Simulation summary

| Formula | Case | Functional | Remark | Transition-state energy (relative to the separated reactants) [eV] | Activation barrier (from the adsorbed state) [eV] | Shift of the transition-state energy by the inhibitor (inhibited less uninhibited surface, each at its best site) [eV] |
|---|---|---|---|---|---|---|
| a-HfO$_2$ slab with 6.7 surface OH per nm² | reaction O-H* + HfCpCl3 → O-Hf(C5H5)Cl2* + HCl (HfCpCl3 = trichloro(cyclopentadienyl)hafnium) at a full inhibitor layer of butanethiol (bound by BuSH + OH* → C4H9S* + H2O; 3.3 per nm²), simulation cell cross-section 1.19 nm² | r²SCAN+rVV10 | not checked against measurements; from a constrained structure, not a true saddle; one patch of a glass that a learned potential made | -0.33 | 0.99 | 0.88 |